First-principles data

With HSE06@PBE, we obtain for monoclinic ordered W0.25Mo0.75S2 [Cm] (uniaxial [010] strain of -1%) a calculated band gap of 1.3 eV.

Calculations on an isolated sheet of ZrS2 (zirconium(IV) sulfide) with PBEsol yield an electron affinity of 5.3 eV.

With SevenNet-0+D3(BJ) (machine-learned potential), we obtain for rhombohedral Sn2O3H2 [R-3] (remark: doubtful: the cells may differ in a second way, such as a distortion that only some of them made, so their differences needn't come from the stated change) a volume of 13 Å³ per atom.

Calculations on trigonal Sr2In2GaPb [P3m1] with PBEsol yield a density of states within about 0.2 eV of the Fermi level of 0.538 states/eV per atom.

Calculations on tetragonal Li2FeTe2 [P-4m2] (treated as non-magnetic) with PBE yield a density of states within about 0.4 eV of the Fermi level of 1.148 states/eV per atom and an energy relative to the ferromagnetic start of 912.5 meV per Fe atom.

With WC, we obtain for orthorhombic ordered Mg0.25Cd0.75Se [Amm2] a mean electron effective mass of 0.09 electron masses.

Calculations on Si3Sn [Cm] with r2SCAN yield a volume of 20 Å³ per atom.

Calculations on rhombohedral RuNi3Sn4 [R3] with PET-OMat-S (machine-learned potential) yield a volume of 17 Å³ per atom.